DFT results

formula & space group & functional & real permittivity ε′ at 633 nm & imaginary part of the dielectric constant at a wavelength of 633 nm \\
\hline
Bi1 Hf2 & C2/m & r²SCAN & 10 & 28 \\
As2 Mg1 Pd7 Sb2 & I4/mmm & r²SCAN & -11 & 20 \\
Co5 Sc1 & F-43m & r²SCAN & -8.5 & 25 \\
Ga1 Rh1 Y2 & P21/m & r²SCAN & -4.4 & 15 \\
GdCr2Si2 & I4/mmm & r²SCAN & 12 & 25 \\
Hf3 Ir2 Sc1 & Pmc21 & r²SCAN & 7.1 & 18 \\
Mg5Pt4Ag & P4/mmm & r²SCAN & -13 & 15 \\
Pt3 Si1 Y1 & P4mm & r²SCAN & -8.0 & 22 \\
La2CuGeN & P21/m & r²SCAN & 6.3 & 9.9 \\
B2 CaCd & - & r²SCAN & 0.60 & 6.5 \\
BiGeTe3 & P21/m & r2SCAN+rVV10 & 31 & 19 \\
Mg2 Pd5 Sc1 & I4/mmm & r²SCAN & 5.1 & 21 \\
N1 S1 Y2 & P63/mmc & r²SCAN & 6.8 & 8.5 \\
Ge3 La1 Pd2 & I4/mmm & r²SCAN & -2.2 & 13 \\
CaLaGe2 & Amm2 & r²SCAN & 10 & 13 \\
In2Sn2Bi & P-3m1 & r2SCAN+rVV10 & -40 & 28 \\
4H-Ag & - & r²SCAN & -18 & 2.3 \\
Ga2 N1 Ti3 & P4132 & r²SCAN & 10 & 17 \\
Au8 Mg2 Sb1 & C2/m & r²SCAN & -18 & 20 \\
MnHfN2 & I41/amd & r²SCAN & 4.6 & 3.0 \\
HoGa & Cmcm & r²SCAN & 2.5 & 15 \\
Co1 Gd2 Si2 & C2/m & r²SCAN & 6.1 & 16 \\
Ca1 Rh6 Sb3 Si1 & P-6m2 & r²SCAN & 4.1 & 19 \\
Ge1 Li1 Sm1 & P-62m & r²SCAN & 12 & 21 \\